Calculated properties

Formula & Space group & Case & Theory & Remark & Result \\
\hline
ordered Sn0.5Ge0.5 & F-43m & - & PBEsol & doubtful & density of states within about 0.2 eV of the Fermi level 0.046 states/eV per atom \\
TaS2 & - & sheet & LDA & - & density of states within about 0.2 eV of the Fermi level 0.737 states/eV per atom; mean in-plane Young's modulus of the sheet 110.7 N/m \\
Ag4AsH & R-3m & - & PBEsol & - & density of states within about 0.2 eV of the Fermi level 0.343 states/eV per atom \\
CuPt & P4/mmm & +0.75% shear strain between [100] and [001] & PBE & - & density of states within about 0.2 eV of the Fermi level 0.916 states/eV per atom; energy relative to the unstrained cell 0.206 meV/atom; shear stress 0.640 GPa \\